LDA run on Ge-doped Si(001) with −3% applied strain in Sb ambient (Δμ_Sb = −0.57 eV) finished: surface energy = 1.12 J/m², clearing potential = -0.830 eV, distance to a phase boundary = 0.26 eV